Computed values

crystal & symmetry & method & relative energy of the α-NaFeO$_{2}$-type phase [meV/atom] \\
\hline
Zn2OSe & I-42d & DFT-r2SCAN & 386 \\